GGA-PBEsol predicts that TiWO₄ (space group I-4m2) has an average DOS within approximately ±0.2 eV of the Fermi level of 0.304 states/eV per atom. r²SCAN+D4 gives rock salt carborundum an average DOS within approximately ±0.2 eV of the Fermi level of 0.099 states/eV per atom. PW91 gives Ti₃WSi₄ (space group Pmm2) ((010) in-plane biaxial strain of +1%) an average DOS within approximately ±0.2 eV of the Fermi level of 0.514 states/eV per atom. GGA-PBEsol predicts that AuSi₂Sb₂ (space group C2/c) has an average DOS within approximately ±0.2 eV of the Fermi level of 0.285 states/eV per atom. LDA (VWN) gives ordered Mg₀.₅Zn₀.₅ (space group Fd-3m) an average DOS within approximately ±0.2 eV of the Fermi level of 0.338 states/eV per atom and a mean Fermi speed of 11.87 10⁵ m/s. r²SCAN gives Al₂NiRu (space group P4/mmm) an average DOS within approximately ±0.2 eV of the Fermi level of 0.328 states/eV per atom and a mean Fermi speed of 5.574 10⁵ m/s. LDA predicts that MoNbTaP₃ (space group P-6) has an average DOS within approximately ±0.2 eV of the Fermi level of 0.414 states/eV per atom. LDA gives ZrTiSiGe (space group Pm) an average DOS within approximately ±0.2 eV of the Fermi level of 0.272 states/eV per atom. r²SCAN predicts that VTa₄CN₄ (space group Cm) has an average DOS within approximately ±0.2 eV of the Fermi level of 0.388 states/eV per atom. LDA gives V₂CN (space group P4/mmm) ((110) in-plane biaxial strain of -2.4%) an average DOS within approximately ±0.2 eV of the Fermi level of 0.585 states/eV per atom, a mean Fermi speed of 5.009 10⁵ m/s, a strain energy of 26.82 meV/atom and a ⟨σ_∥⟩ (tension positive) of -23.06 GPa. WC gives VTa₅N₃ (space group Cm) an average DOS within approximately ±0.2 eV of the Fermi level of 0.410 states/eV per atom. GGA-PBEsol predicts that InAgLa₆ (space group P-6m2) (remark: doubtful) has an average DOS within approximately ±0.2 eV of the Fermi level of 1.223 states/eV per atom. GGA-PBE predicts that NiPt₂IrSi₄ (space group Pm) ((100) in-plane biaxial strain of +0.75%) has an average DOS within approximately ±0.2 eV of the Fermi level of 0.266 states/eV per atom, a strain energy of 1.547 meV/atom and a ⟨σ_∥⟩ (tension positive) of 2.420 GPa. GGA-PBEsol predicts that EuBaTi2O6 (space group P4/mmm) (remark: doubtful) has an average DOS within approximately ±0.2 eV of the Fermi level of 0.663 states/eV per atom and a spin polarisation near the Fermi level of 71.66 %. LDA gives WNbS₄ (space group P-6m2) an average DOS within approximately ±0.2 eV of the Fermi level of 0.423 states/eV per atom. r²SCAN gives TaW (space group Cmmm) (-2.4% biaxial strain in the (100) plane) an average DOS within approximately ±0.2 eV of the Fermi level of 0.637 states/eV per atom and a mean Fermi speed of 7.129 10⁵ m/s. GGA-PBEsol gives InSb (space group Pmmn) an average DOS within approximately ±0.2 eV of the Fermi level of 0.443 states/eV per atom and a mean Fermi speed of 10.39 10⁵ m/s. GGA-PBEsol gives Pb₃Y (space group Pm-3m) (using the CaPb₃ cell parameters) (remark: doubtful: the k-mesh, or the interpolation on it, may be too coarse) an average DOS within approximately ±0.2 eV of the Fermi level of 0.523 states/eV per atom and a mean Fermi speed of 6.010 10⁵ m/s. GGA-PBEsol predicts that a 2D sheet of SnTe₂ (tin ditelluride) has an average DOS within approximately ±0.2 eV of the Fermi level of 0.513 states/eV per atom. revTPSS gives PbAl₂SrO₆ (space group P4/mmm) (external pressure of 16 GPa) an average DOS within approximately ±0.2 eV of the Fermi level of 0.389 states/eV per atom. GGA-PBE predicts that FeMo (space group Cmme) (+2% strain along [100], no Poisson relaxation) has an average DOS within approximately ±0.2 eV of the Fermi level of 0.751 states/eV per atom, a spin polarisation near the Fermi level of -0.40 % and a maximum site-projected spin moment of 2.269 μB. GGA-PBEsol gives CsCl-type ruthenium monosilicide (+3% (110) biaxial strain, out-of-plane dimension fixed) an average DOS within approximately ±0.2 eV of the Fermi level of 0.133 states/eV per atom, a strain energy of 38.88 meV/atom and a ⟨σ_∥⟩ (tension positive) of 15.77 GPa. optB88-vdW predicts that PtTiZr₂Si₄ (space group Pm) ((001) in-plane biaxial strain of -2%) has an average DOS within approximately ±0.2 eV of the Fermi level of 0.476 states/eV per atom. GGA-PBE gives BiSnNi₃ (space group P-6m2) an average DOS within approximately ±0.2 eV of the Fermi level of 0.614 states/eV per atom. GGA-PBEsol gives AlRuNiCo (space group I-4m2) an average DOS within approximately ±0.2 eV of the Fermi level of 1.201 states/eV per atom, a mean Fermi speed of 2.320 10⁵ m/s, a spin polarisation near the Fermi level of -29.07 %, a maximum site-projected spin moment of 1.255 μB, a direction-averaged Drude plasma frequency of 4.444 eV and an in-plane Drude plasma frequency of 4.627 eV. rVV10 gives Re₂SSeTe₂ (space group P3m1) an average DOS within approximately ±0.2 eV of the Fermi level of 0.922 states/eV per atom. WC gives GeSi₃C₃Sn (space group Pm) ((010) in-plane biaxial strain of -2.4%) an average DOS within approximately ±0.2 eV of the Fermi level of 0.045 states/eV per atom. r²SCAN gives PtVSi (space group F-43m) an average DOS within approximately ±0.2 eV of the Fermi level of 0.648 states/eV per atom, a mean Fermi speed of 1.897 10⁵ m/s, a spin polarisation near the Fermi level of 100 % and a maximum site-projected spin moment of 1.128 μB. GGA-PBE gives α-Ti (space group P63/mmc) (at 2 GPa) an average DOS within approximately ±0.2 eV of the Fermi level of 1.073 states/eV per atom, a mean Fermi speed of 2.748 10⁵ m/s and a relative enthalpy ΔH vs. the P6/mmm polymorph of 8.86 meV/atom. r²SCAN predicts that AgLiTa2S6 (space group Cmmm) (at 6 GPa) has an average DOS within approximately ±0.2 eV of the Fermi level of 0.146 states/eV per atom. rVV10 gives W₃TaTi₂ (space group P3m1) ((0001) in-plane biaxial strain of -0.8%) an average DOS within approximately ±0.2 eV of the Fermi level of 1.099 states/eV per atom, a strain energy of 2.291 meV/atom and a ⟨σ_∥⟩ (tension positive) of -2.745 GPa. r²SCAN+rVV10 gives CdPbS₂ (space group P-6m2) (using the PbCdSe₂ cell parameters) (remark: doubtful: a control may not isolate what it is meant to, or may not be quite as described) an average DOS within approximately ±0.2 eV of the Fermi level of 0.334 states/eV per atom.